Simulation summary

crystal & space group & case & functional & remark & magnetic moment [μB/atom] \\
\hline
AlRh2Fe & P4/mmm, No. 123 & ↑↑↓ spin order & GAM & - & 0.38 \\
Mn2IrO4 & Imma & Imma order with 46% unlike pairs & DFT (PBEsol) & not the ground state & 1.29 \\
CoFeBaP2O8 & R3, No. 146 & - & r2SCAN meta-GGA & - & 0.54 \\
Al3Cu7Ru2 & I-4m2, No. 119 & - & BEEF-vdW & - & 0.04 \\